Compound, Case, Theory, Remark, "E_sol (from h-La2O3, releasing m-HfO2) [eV per La]", Absolute change on doping in the vacuum-level difference between the two faces [eV]
vacuum-separated HfO2 (001) slab containing 6 cation layers and constructed from the monoclinic structure (space group P21/c), "2×1 cell, bare, doped with 2 La for Hf and 1 O vacancy per 53 Å² cell, dopants in the middle layers", r2SCAN on r2SCAN+rVV10 geometries, not checked against measurements; the doped film is only metastable, 1.021, 0.61
a free-standing (101) film of 6 cation layers cut from tetragonal (P42/nmc) Hf0.5Zr0.5O2, "indexed on a 3.6 × 3.6 × 5.2 Å cell, Hf and Zr in alternate planes, bare, doped with 2 La for Hf and 1 O vacancy per 45 Å² cell, dopants in the middle layers", r2SCAN on r2SCAN+rVV10 geometries, not checked against measurements; includes the doped film's leaving its phase, -0.436, 0.48